Simulation summary

bare molybdenum(110), reaction RuCp2 → C10H9Ru* + H* (by C-H scission; RuCp2 = bis(cyclopentadienyl)ruthenium), supercell area 1.12 nm², p_gas = 10 Pa; transition-state theory on optB88-vdW//r2SCAN+rVV10 (remark: r2SCAN+rVV10 missed its lab check on sticking probabilities; crowded by its periodic images); log10 of the reverse rate constant in s⁻¹ (250 °C) 4.2; log10 of the reaction probability per collision (250 °C) 0.0
a-HfO2 with a surface OH coverage of 6.7 per nm², reaction MoOF4 → MoOF3* + F*, supercell area 1.19 nm², p_gas = 10 Pa; transition-state theory on rev-vdW-DF2//r2SCAN+rVV10 (remark: this method missed its lab check on sticking probabilities; a higher saddle may lie on the way; one patch of a glass that a learned potential made; other bonds change too); log10 of the reverse rate constant in s⁻¹ (250 °C) 8.0
pristine TiN(100), reaction [CH3O]* + Mo(NtBu)2(NMe2)2 → NMe2* + [CH3O]Mo(NtBu)2(NMe2) (Mo(NtBu)2(NMe2)2 = bis(tert-butylimido)bis(dimethylamido)molybdenum) at a full inhibitor layer of trimethoxy(propyl)silane (bound by Si(nPr)(OMe)3 → SiC5H13O2* + CH3O*; 1.7 per nm²), less one molecule per cell,, supercell area 1.78 nm², p_gas = 10 Pa; transition-state theory on rev-vdW-DF2//r2SCAN+rVV10 (remark: not checked against measurements; from a constrained structure, not a true saddle; in the adsorbed product the ligand only bridges to the surface; the constraint may raise the top; the products lie above the transition state; with estimated vibrations); log10 of the reverse rate constant in s⁻¹ (250 °C) 8.8
bare Cu(111), reaction HfCp(NMe2)3 → C11H22HfN3* + H* (by C-H scission; HfCp(NMe2)3 = (cyclopentadienyl)tris(dimethylamido)hafnium) at a full inhibitor layer of hexafluoroacetylacetone (enol) (bound by Hhfac → C5HO2F6* + ½ H2; 2.7 per nm²), less one molecule per cell,, 1.48 nm² cell, gas at 10 Pa; transition-state theory on rev-vdW-DF2//r2SCAN+rVV10 (remark: not checked against measurements; a product has no bond to the surface, and might desorb; an unconfirmed saddle; the inhibitors move aside, over an unknown barrier; with estimated vibrations); log10 of the reverse rate constant in s⁻¹ (250 °C) 8.5
a-Al2O3 with a surface OH coverage of 7.2 per nm², reaction O-H* + Si3H8 → O-SiH(SiH3)2* + H2, supercell area 1.11 nm², p_gas = 10 Pa; transition-state theory on HSE06-D3(BJ)//r2SCAN+rVV10 (remark: r2SCAN+rVV10 missed its lab check on sticking probabilities; a higher saddle may lie on the way; one patch of a glass that a learned potential made; other bonds change too; the slab has a lower form); log10 of the reverse rate constant in s⁻¹ (250 °C) 2.0; log10 of the reaction probability per collision (250 °C) -5.6
bare W(110), reaction Hf(NEtMe)4 → C12H31HfN4* + H* (by C-H scission; Hf(NEtMe)4 = tetrakis(ethylmethylamido)hafnium) at a full inhibitor layer of butanethiol (bound by BuSH → C4H9* + S* + ½ H2; 2.7 per nm²), less one molecule per cell,, 1.48 nm² cell, gas at 10 Pa; transition-state theory on optB88-vdW//r2SCAN+rVV10 (remark: not checked against measurements; a product has no bond to the surface, and might desorb; with estimated vibrations); log10 of the reverse rate constant in s⁻¹ (250 °C) 11.3
bare ruthenium(0001), reaction HfI4 → HfI3* + I* at a full inhibitor layer of acetylacetone (enol) (bound by Hacac → C5H7O2* + ½ H2; 2.5 per nm²), supercell area 1.57 nm², p_gas = 10 Pa; transition-state theory on optB88-vdW//r2SCAN+rVV10 (remark: not checked against measurements; from a constrained structure, not a true saddle; other bonds change too; the inhibitors move aside, over an unknown barrier; with estimated vibrations); log10 of the reverse rate constant in s⁻¹ (250 °C) 11.7
bare Co(0001), reaction Ru(EtCp)2 → C14H17Ru* + H* (by C-H scission; Ru(EtCp)2 = bis(ethylcyclopentadienyl)ruthenium) at a full inhibitor layer of ethanol (bound by EtOH → C2H5O* + ½ H2; 5.4 per nm²), 1.47 nm² cell, gas at 10 Pa; transition-state theory on r2SCAN+rVV10 (remark: not checked against measurements; a product has no bond to the surface, and might desorb; an unconfirmed saddle; the inhibitors move aside, over an unknown barrier; with estimated vibrations); log10 of the reverse rate constant in s⁻¹ (250 °C) 8.4
a-SiO2 with a surface OH coverage of 4.1 per nm², reaction O-H* + Hf(OtBu)4 → O-Hf(OtBu)3* + tBuOH (Hf(OtBu)4 = tetrakis(tert-butoxo)hafnium) at a full inhibitor layer of bis(dimethylamino)dimethylsilane (bound by SiMe2(NMe2)2 + H* → SiC4H12N* + C2H7N; 2.1 per nm²), supercell area 1.45 nm², p_gas = 10 Pa; transition-state theory on r2SCAN+rVV10 (remark: not checked against measurements; one patch of a glass that a learned potential made; the slab has a lower form; with estimated vibrations); log10 of the reverse rate constant in s⁻¹ (250 °C) 6.0; log10 of the reaction probability per collision (250 °C) -16.7